{"formula": "InGaZnO₄ (IGZO)", "sg": "P2/m", "case": "vacancy–Al defect pair (V(Zn)–Al(Ga)), no cation disorder, net spin moment per supercell 1 μB in charge state +1 and 0 μB in charge state 0", "xc": "HSE", "remark": "one charge is never the lowest (negative U); such values missed their lab check", "reorganization energy in charge state +1, from the optimized geometry of charge state 0 [eV]": 1.26, "mean number of phonons emitted (Huang–Rhys factor) on relaxing in charge state +1 from the charge 0 geometry": 36, "ħΩ (charge +1, +1/0 configuration coordinate) [meV]": 31, "reorganization energy in charge state 0, from the optimized geometry of charge state +1 [eV]": 1.57, "mean number of phonons emitted (Huang–Rhys factor) on relaxing in charge state 0 from the charge +1 geometry": 43, "ħΩ (charge 0, +1/0 configuration coordinate) [meV]": 34}
{"formula": "sphalerite (zinc sulfide)", "case": "Zn-site Cr, N↑ − N↓ equivalent to 4 μB at q = 0 and 5 μB at q = -1", "xc": "r²SCAN", "remark": "such values missed their lab check", "reorganization energy in charge state 0, from the optimized geometry of charge state -1 [eV]": 0.25, "mean number of phonons emitted (Huang–Rhys factor) on relaxing in charge state 0 from the charge -1 geometry": 12, "ħΩ (charge 0, 0/-1 configuration coordinate) [meV]": 17, "reorganization energy in charge state -1, from the optimized geometry of charge state 0 [eV]": 0.27, "mean number of phonons emitted (Huang–Rhys factor) on relaxing in charge state -1 from the charge 0 geometry": 12, "ħΩ (charge -1, 0/-1 configuration coordinate) [meV]": 18}
{"formula": "α-alumina", "case": "H–Hf defect pair (Hᵢ–Hf(Al)), total magnetization (μB): 1 for q = -1, 0 for q = -2, metastable minimum for q = -1", "xc": "r²SCAN", "remark": "such values missed their lab check", "reorganization energy in charge state -1, from the optimized geometry of charge state -2 [eV]": 1.68, "reorganization energy in charge state -2, from the optimized geometry of charge state -1 [eV]": 1.64}
{"formula": "CaF₂ (calcium fluoride)", "sg": "Fm-3m", "case": "interstitial F, N↑ − N↓ equivalent to 0 μB at q = +1 and 1 μB at q = 0", "xc": "DD-r²SCAN", "remark": "the spin is unsure; may be a broken-symmetry spin state; from an extrapolated curve; such values missed their lab check", "reorganization energy in charge state +1, from the optimized geometry of charge state 0 [eV]": 2.71}
{"formula": "4H-silicon carbide", "case": "Cl–Be defect pair (Cl(C)–Be(Si)), hexagonal (h) C site and quasicubic (k) Si site, spin moment 0 μB (q = +1) and 1 μB (q = 0), metastable at q = +1", "xc": "r²SCAN", "remark": "depends on the cell's size; such values missed their lab check", "reorganization energy in charge state +1, from the optimized geometry of charge state 0 [eV]": 0.70, "mean number of phonons emitted (Huang–Rhys factor) on relaxing in charge state +1 from the charge 0 geometry": 13, "ħΩ (charge +1, +1/0 configuration coordinate) [meV]": 52, "reorganization energy in charge state 0, from the optimized geometry of charge state +1 [eV]": 0.44, "mean number of phonons emitted (Huang–Rhys factor) on relaxing in charge state 0 from the charge +1 geometry": 8.4, "ħΩ (charge 0, +1/0 configuration coordinate) [meV]": 46}
{"formula": "zinc-blende AlAs", "sg": "F-43m", "case": "vacancy of As, net spin 0 μB at charge +3 and 1 μB at charge +2", "xc": "HSE", "remark": "one charge is never the lowest (negative U); such values missed their lab check", "reorganization energy in charge state +3, from the optimized geometry of charge state +2 [eV]": 0.61, "mean number of phonons emitted (Huang–Rhys factor) on relaxing in charge state +3 from the charge +2 geometry": 32, "ħΩ (charge +3, +3/+2 configuration coordinate) [meV]": 19, "reorganization energy in charge state +2, from the optimized geometry of charge state +3 [eV]": 0.43, "mean number of phonons emitted (Huang–Rhys factor) on relaxing in charge state +2 from the charge +3 geometry": 23, "ħΩ (charge +2, +3/+2 configuration coordinate) [meV]": 18}
{"formula": "stibnite (antimony trisulfide)", "case": "O in an interstitial position", "xc": "r²SCAN+rVV10 with HSE06 band edges", "remark": "a lower state may be missing; unreliable, as a larger cell changes the relaxation energy greatly", "Franck–Condon shift for electron capture at charge +4 [eV]": 0.24, "average phonon energy for electron capture in charge state +4 [meV]": 33}
{"formula": "wurtzite AlN", "sg": "P63mc", "case": "Si on Al's site next to a vacancy of N, net spin 1 μB at charge -1 and 0 μB at charge -2, in a metastable form at charge -1", "xc": "DD-r²SCAN", "remark": "one charge is never the lowest (negative U); such values missed their lab check", "reorganization energy in charge state -1, from the optimized geometry of charge state -2 [eV]": 1.16, "mean number of phonons emitted (Huang–Rhys factor) on relaxing in charge state -1 from the charge -2 geometry": 24, "ħΩ (charge -1, -1/-2 configuration coordinate) [meV]": 44, "reorganization energy in charge state -2, from the optimized geometry of charge state -1 [eV]": 1.02, "mean number of phonons emitted (Huang–Rhys factor) on relaxing in charge state -2 from the charge -1 geometry": 25, "ħΩ (charge -2, -1/-2 configuration coordinate) [meV]": 35}
{"formula": "wurtzite gallium nitride", "case": "H–S defect pair (Hᵢ–S(N)), N↑ − N↓ equivalent to 0 μB at q = +2 and 1 μB at q = +1", "xc": "HSE", "remark": "one charge is never the lowest (negative U); the pair isn't bound at some charges; from an extrapolated curve; such values missed their lab check", "reorganization energy in charge state +1, from the optimized geometry of charge state +2 [eV]": 0.85, "mean number of phonons emitted (Huang–Rhys factor) on relaxing in charge state +1 from the charge +2 geometry": 22}
{"formula": "beta-gallium oxide", "sg": "C2/m", "case": "vacancy–S defect pair (V(O)–S(O)), O sites with 3 Ga ligands, mean bond length 1.91 Å, and 4 Ga ligands, mean bond length 2.01 Å, net spin moment 0 μB when the charge is +2 and 1 μB when it is +1, metastable geometry at charge +1", "xc": "HISS", "remark": "one charge is never the lowest (negative U); such values missed their lab check", "reorganization energy in charge state +2, from the optimized geometry of charge state +1 [eV]": 1.30, "mean number of phonons emitted (Huang–Rhys factor) on relaxing in charge state +2 from the charge +1 geometry": 37, "ħΩ (charge +2, +2/+1 configuration coordinate) [meV]": 30, "ħΩ (charge +1, +2/+1 configuration coordinate) [meV]": 26}
{"formula": "zinc-blende gallium phosphide", "case": "Ga-site Mn, N↑ − N↓ equivalent to 4 μB at q = 0 and 5 μB at q = -1", "xc": "DD-r²SCAN", "remark": "such values missed their lab check", "reorganization energy in charge state 0, from the optimized geometry of charge state -1 [eV]": 0.08, "mean number of phonons emitted (Huang–Rhys factor) on relaxing in charge state 0 from the charge -1 geometry": 3.7, "ħΩ (charge 0, 0/-1 configuration coordinate) [meV]": 18, "reorganization energy in charge state -1, from the optimized geometry of charge state 0 [eV]": 0.10, "mean number of phonons emitted (Huang–Rhys factor) on relaxing in charge state -1 from the charge 0 geometry": 4.1, "ħΩ (charge -1, 0/-1 configuration coordinate) [meV]": 20}
{"formula": "zinc-blende BP", "sg": "F-43m", "case": "interstitial Pt", "xc": "DD-RSH-CAM", "remark": "a lower state may be missing; unreliable, as a larger cell changes the relaxation energy greatly; this method missed its lab check on levels", "Franck–Condon shift for electron capture at charge +1 [eV]": 0.41, "average phonon energy for electron capture in charge state +1 [meV]": 40}